Computed values

Q: What does GGA-PBEsol give for InAlPSb in R3m, rhombohedral?
A: The N(E) within ~0.2 eV of E<sub>F</sub> is 0.082 states/eV per atom.

Task: estimate the GGA-PBE result for TaRu2Ag in Fm-3m.
Answer: N(E) within ~0.2 eV of E<sub>F</sub> 1.351 states/eV per atom and average band velocity magnitude at E<sub>F</sub> 2.884 10⁵ m/s

Task: estimate the r²SCAN result for TaGe in F-43m, cubic.
Answer: N(E) within ~0.2 eV of E<sub>F</sub> 0.699 states/eV per atom and average band velocity magnitude at E<sub>F</sub> 4.242 10⁵ m/s

Q: What does r²SCAN+D3(BJ) give for NbMoSe3Te in P3m1 (+1% biaxial strain in the (0001) plane)?
A: The N(E) within ~0.2 eV of E<sub>F</sub> is 0.508 states/eV per atom, the strain energy per atom is 2.340 meV/atom and the avg. in-plane stress (+ = tension) is 1.859 GPa.

Q: What does SCAN give for PtNiGe<sub>2</sub> in Pmc2<sub>1</sub>, orthorhombic (+3.6% biaxial (001) strain at constant perpendicular cell length)?
A: The N(E) within ~0.2 eV of E<sub>F</sub> is 0.328 states/eV per atom.

Q: What does GGA-PBEsol give for MoSi3C4 in P3m1 (+2.25% shear strain between [11-20] and [1-100])?
A: The N(E) within ~0.2 eV of E<sub>F</sub> is 0.269 states/eV per atom, the strain energy per atom is 1.649 meV/atom and the shear stress is 2.565 GPa.

Task: estimate the GGA-PBEsol result for CaCoNiAs<sub>2</sub> in I-4m2, tetragonal ((110) plane strained biaxially by +2%).
Answer: N(E) within ~0.2 eV of E<sub>F</sub> 0.764 states/eV per atom, spin polarization near the Fermi level -25.70 %, largest single-site spin moment (m<sub>max</sub>) 0.616 μB, strain energy per atom 3.548 meV/atom and avg. in-plane stress (+ = tension) 1.940 GPa

Q: What does GGA-PBEsol give for LiNbS<sub>3</sub> in R-3c, rhombohedral (P = 16 GPa)?
A: The N(E) within ~0.2 eV of E<sub>F</sub> is 0.108 states/eV per atom.

Task: estimate the GGA-PBEsol result for 3C-metallic silver (P = 2 GPa).
Answer: N(E) within ~0.2 eV of E<sub>F</sub> 0.260 states/eV per atom, average band velocity magnitude at E<sub>F</sub> 14.29 10⁵ m/s and temperature of fusion (T<sub>fus</sub>) 1254 K
In the lab, Ag (fcc, Fm-3m) at ambient pressure shows a melting point of 1235 K.

Q: What does GGA-PBEsol give for Mo<sub>4</sub>FeNiB<sub>4</sub> in C2/m, monoclinic?
A: The N(E) within ~0.2 eV of E<sub>F</sub> is 0.453 states/eV per atom.

Task: estimate the optB88-vdW result for WMoGe2Si2 in Cm (+2.4% biaxial strain in the (010) plane).
Answer: N(E) within ~0.2 eV of E<sub>F</sub> 0.211 states/eV per atom

Q: What does GGA-PBEsol give for MnSiSb2 in P3m1 (-1.5% biaxial strain in the (0001) plane)?
A: The N(E) within ~0.2 eV of E<sub>F</sub> is 0.480 states/eV per atom, the average band velocity magnitude at E<sub>F</sub> is 4.082 10⁵ m/s, the spin polarization near the Fermi level is -41.90 % and the largest single-site spin moment (m<sub>max</sub>) is 3.200 μB.

Q: What does GGA-PBE give for Pb<sub>2</sub>SrIrO<sub>6</sub> in Fm-3m, cubic?
A: The N(E) within ~0.2 eV of E<sub>F</sub> is 0.603 states/eV per atom.

Task: estimate the DFT-LDA result for TaMo<sub>5</sub> in P2/m, monoclinic (+3% axial strain in the [010] direction).
Answer: N(E) within ~0.2 eV of E<sub>F</sub> 0.513 states/eV per atom, strain energy per atom 11.57 meV/atom and axial stress under uniaxial loading (tensile positive) 8.514 GPa

Task: estimate the GGA-PBEsol result for HfVS<sub>4</sub> in R-3m, rhombohedral.
Answer: N(E) within ~0.2 eV of E<sub>F</sub> 0.470 states/eV per atom, spin polarization near the Fermi level 65.89 % and largest single-site spin moment (m<sub>max</sub>) 1.506 μB

Q: What does r²SCAN give for Pt in Fm-3m?
A: The N(E) within ~0.2 eV of E<sub>F</sub> is 1.783 states/eV per atom and the average band velocity magnitude at E<sub>F</sub> is 4.306 10⁵ m/s.